| formula | space group | method | result |
|---|---|---|---|
| C$_6$H$_{13}$Cl$_2$CoN$_5$O$_4$ | P$\bar{1}$ | r2SCAN+rVV10 | calculated smallest direct gap 1.23 eV |
| AgLi$_2$AsO$_4$ | I$\bar{4}$2m | HSE | calculated smallest direct gap 4.10 eV; calculated electronic band gap E$_g$ with SOC included 3.10 eV |